## monoclinic soda ash, under biaxial strain of +1.2% in the (100) plane
DFT-r2SCAN results
remark: doubtful
hole mass (harmonic mean over directions): 3.091 m_e

## Ti5SiN8 [F-43m]
DFT-r2SCAN results
hole mass (harmonic mean over directions): 0.682 m_e

## molybdenum(IV) sulfide, isolated sheet, in-plane strain: +3%, biaxial
non-SCC DFTB+LJ (tight binding) results
hole mass (harmonic mean over directions): 0.577 m_e
energy relative to the unstrained cell: 36.91 meV/atom
mean in-plane stress, positive in tension: 6.100 N/m

## ordered Ga$_{0.625}$Al$_{0.375}$Se [P3m1]
DFT (LDA) results
hole mass (harmonic mean over directions): 0.277 m_e

## ordered Ge$_{0.5}$Si$_{2.5}$N$_4$ [I-4], under biaxial strain of +1.5% in the (001) plane
DFT-PBE results
remark: doubtful
hole mass (harmonic mean over directions): 1.380 m_e
energy relative to the unstrained cell: 4.760 meV/atom

## Zr$_2$BiKO$_6$ [Pmm2]
optB86b-vdW results
remark: doubtful
hole mass (harmonic mean over directions): 1.855 m_e

## La$_3$GeN$_3$O$_2$ [Fmm2]
revTPSS results
hole mass (harmonic mean over directions): 1.078 m_e

## MoWS$_2$Se$_2$ [P3m1], pressurized to 1 GPa
DFT-PBE results
hole mass (harmonic mean over directions): 0.761 m_e

## WTiO$_5$ [Cc]
DFT-PBE results
hole mass (harmonic mean over directions): 3.415 m_e

## InGaAl2O6 [Cm]
DFT-PBEsol results
hole mass (harmonic mean over directions): 3.236 m_e
shear modulus (Hill average): 71.14 GPa
Young's modulus (Hill average): 186.4 GPa
Poisson's ratio (Hill average): 0.310
longitudinal speed of sound in a polycrystal: 7.126 km/s

## BaSrTi2O6 [P4/mmm], -1.2% uniaxial strain along [100]
DFT-r2SCAN results
remark: doubtful
hole mass (harmonic mean over directions): 1.180 m_e

## Ti$_3$PbSr$_2$O$_9$ [P4/mmm]
DFT-r2SCAN results
remark: doubtful
hole mass (harmonic mean over directions): 1.431 m_e

## Mo$_2$W$_2$S$_7$Se [P3m1], under biaxial strain of -1.5% in the (0001) plane
GFN1-xTB (tight binding) results
hole mass (harmonic mean over directions): 0.877 m_e
energy relative to the unstrained cell: 5.248 meV/atom
mean in-plane stress, positive in tension: -3.296 GPa

## zirconium oxide [C2/m]
DFT-r2SCAN results
hole mass (harmonic mean over directions): 4.104 m_e

## pyrargyrite Ag3SbS3 [R3c], -1.6% biaxial strain in the (0001) plane
PW91 results
hole mass (harmonic mean over directions): 0.451 m_e

## ordered GeS$_{0.5}$Se$_{1.5}$ [C2], under biaxial strain of -2.4% in the (001) plane
DFT-PBEsol results
hole mass (harmonic mean over directions): 0.443 m_e
energy relative to the unstrained cell: 3.767 meV/atom
mean in-plane stress, positive in tension: -0.929 GPa

## AlInO$_3$ [R3c]
DFT (LDA) results
remark: doubtful
hole mass (harmonic mean over directions): 2.550 m_e

## tin(II) selenide, isolated sheet
GLLB-SC results
remark: doubtful
hole mass (harmonic mean over directions): 0.111 m_e

## GeSb$_2$Se$_4$ [R3m]
DFT (LDA) results
remark: doubtful: the gap is so narrow that the bands may be inverted
hole mass (harmonic mean over directions): 0.135 m_e

## zinc metavanadate [C2], under biaxial strain of +0.8% in the (001) plane
DFT-r2SCAN results
remark: doubtful: this method may have relaxed the cell to another structure than the given one
hole mass (harmonic mean over directions): 2.238 m_e

## ordered Ga$_{0.75}$Al$_{0.25}$As [Pmm2], under biaxial strain of +2% in the (100) plane
MS2 results
hole mass (harmonic mean over directions): 0.142 m_e

## HfZrPb$_2$O$_6$ [P4mm]
RPBE results
hole mass (harmonic mean over directions): 0.646 m_e

## PtHfS$_4$ [P2/m], under biaxial strain of -0.8% in the (001) plane
GLLB-SC results
hole mass (harmonic mean over directions): 0.590 m_e

## HgZnMgTe$_3$ [Imm2], under biaxial strain of +2% in the (001) plane
DFT-PBEsol results
hole mass (harmonic mean over directions): 0.179 m_e
energy relative to the unstrained cell: 3.275 meV/atom
mean in-plane stress, positive in tension: 0.840 GPa

## Ga$_3$LuO$_6$ [Cm]
DFT-PBEsol results
hole mass (harmonic mean over directions): 0.993 m_e

## tetragonal lead titanium oxide
DFT-PBEsol results
hole mass (harmonic mean over directions): 0.469 m_e

## ordered Ge$_{0.25}$Si$_{0.75}$O$_2$ [P3], uniaxial ε_[0001] = +1.6%, ε$_⊥$ = 0
DFT-PBEsol results
hole mass (harmonic mean over directions): 1.922 m_e
energy relative to the unstrained cell: 2.672 meV/atom
uniaxial stress, positive in tension: 3.440 GPa

## Ge$_3$Hf$_3$N$_8$ [P-6]
DFT-PBEsol results
hole mass (harmonic mean over directions): 1.281 m_e

## zinc-blende gallium(III) nitride [F-43m]
MS2 results
hole mass (harmonic mean over directions): 0.306 m_e
expt.: GaN (phase not stated): hole mass = 0.6 m_e (4 K)

## Ga$_2$BP$_3$ [Imm2], under biaxial strain of +1.5% in the (001) plane
PBEsol+D3(BJ) results
hole mass (harmonic mean over directions): 0.241 m_e

## Ga$_4$ScYN$_6$ [Cm], +1.6% (100) biaxial strain, out-of-plane dimension fixed
DFT (LDA) results
hole mass (harmonic mean over directions): 1.405 m_e

## W2SSe3 [P3m1], -2.4% biaxial strain in the (0001) plane
rev-vdW-DF2 results
remark: doubtful
hole mass (harmonic mean over directions): 1.046 m_e